First-principles data

Formula, Symmetry, Theory, Density ρ [g/cm³], Decomposition energy (negative if stable) [meV/atom], Cohesive energy E_c [eV per atom], Total density of states (TDOS) at E_F [per eV per atom]
Ga7Ge2 (gallium germanide), "Pmna, #53", r2SCAN, 5.81, 44, 3.03, 0.19